ordered Al0.25Ga0.75N (P3m1), O substituting for N (O_N) (site 4 of 4), 1 in every 16 substituted
functional: SevenNet-l3i5 (machine-learned potential)
substitutional energy: -1.15 eV

palladium nickel silicide (PdNiSi2) (P21/m), Au substituting for Pd (Au_Pd), 1 in every 8 substituted
functional: DFT (PBEsol)
remark: doubtful: it includes the strain energy of another functional's geometry
substitutional energy: 1.36 eV

cadmium mercury zinc telluride (CdHg2ZnTe4) (I-4), Bi substituting for Cd (Bi_Cd), 1 in every 4 substituted
functional: r2SCAN+D4+SOC
remark: doubtful: it includes the strain energy of another functional's geometry
substitutional energy: 2.18 eV

cobalt nickel silicide (CoNiSi4) (P4/mmm), Ru substituting for Co (Ru_Co), 1 in every 4 substituted
functional: DFT (PBE)
substitutional energy: 0.74 eV

ZnGeN2 (P3m1), O substituting for N (next to 1 Ge and 3 Zn), 1 in 18
functional: r2SCAN+rVV10
remark: doubtful: it includes the strain energy of another functional's geometry
substitutional energy: -2.44 eV

titanium niobium molybdenum carbide (TiNb3Mo2C3) (P3m1), vanadium substituting for Ti, 1 in every 4 substituted
functional: LAK
remark: doubtful: it includes the strain energy of another functional's geometry
substitutional energy: 0.38 eV

beryllium zinc sulfide (BeZnS2) (P3m1), P substituting for S (P_S) (next to 3 Be and 1 Zn), doped at 1 in 18, biaxially strained by -3% in the (0001) plane
functional: PET-OMat-S (machine-learned potential)
substitutional energy: 2.08 eV

TaWS2Se2 (P3m1), Br substituting for S (Br_S) (next to 3 W), 1 in every 8 substituted
functional: PBE+D3(BJ)
substitutional energy: 1.01 eV

BiSbSe2Te (R3m), I substituting for Te (I_Te), 1 in every 7 substituted
functional: r2SCAN+rVV10
remark: doubtful: it includes the strain energy of another functional's geometry
substitutional energy: 0.01 eV

lithium silver chloride (LiAgCl2) (I41/amd), Ni substituting for Ag (Ni_Ag), 1 in every 8 substituted
functional: DFT (LDA)
substitutional energy: 1.14 eV

TaNb2C3 (Immm), Pb substituting for Ta, under +2% of biaxial strain in the (001) plane ({110} on the underlying cubic axes), 1 in 5
functional: PET-OMAD-S (machine-learned potential)
substitutional energy: 7.18 eV

scandium indium nitride (Sc4In3N7) (C2/m), S substituting for N (S_N) (site 3 of 4), 1 in every 14 substituted
functional: DFT (PBE)
substitutional energy: 0.97 eV

CGeSi14 (P-42m), P substituting for Si (P_Si) (site 4 of 5), 1 in every 28 substituted
functional: WC
remark: doubtful: it includes the strain energy of another functional's geometry
substitutional energy: 0.14 eV

MnPtSb (F-43m), Sn substituting for Sb, 1 in 8
functional: PET-OMat-S (machine-learned potential)
substitutional energy: -0.08 eV

MoSSe (Pm), Sb substituting for Se (Sb_Se) (site 2 of 4), 1 in every 8 substituted
functional: PET-OMat-S+D3(BJ) (machine-learned potential)
substitutional energy: 1.48 eV

indium gallium selenide (In2GaSe3) (P1), Sn substituting for Ga (Sn_Ga) (site 2 of 2), 1 in every 6 substituted
functional: PBE+D3(BJ)
substitutional energy: 1.24 eV

theta-TaN (P-6m2), Hf substituting for Ta, 1 in 18
functional: optB88-vdW
remark: doubtful: it includes the strain energy of another functional's geometry
substitutional energy: -0.42 eV

MoVSeTe3 (P3m1), Br substituting for Te (site 1 of 3), 1 in 12
functional: r2SCAN+D3(BJ)
substitutional energy: 0.01 eV

WMo3Se2Te6 (Imm2), P substituting for Se (P_Se), 1 in every 4 substituted
functional: WC
remark: doubtful: it includes the strain energy of another functional's geometry
substitutional energy: 1.02 eV

cadmium chromium selenide (CdCr2Se4) (I41/amd), Ti substituting for Cr (Ti_Cr), 1 in every 8 substituted
functional: PET-OMat-S (machine-learned potential)
substitutional energy: -1.20 eV

bismuth gallium aluminum oxide (Bi2GaAlO6) (R3), Mg substituting for Bi (Mg_Bi) (site 1 of 2), 1 in every 8 substituted
functional: DFT (r2SCAN)
substitutional energy: -1.27 eV

moncheite (PtTe2), Se substituting for Te (Se_Te), 1 in every 18 substituted
functional: PBE+D3(BJ)
substitutional energy: 0.13 eV

Mg3SSeTe (Imm2), As substituting for S, 1 in 5
functional: DFT (r2SCAN)
substitutional energy: 3.01 eV

tantalum niobium nitride (TaNbN) (P3m1), vanadium substituting for Ta, 1 in every 9 substituted
functional: PET-OMat-S (machine-learned potential)
substitutional energy: 0.04 eV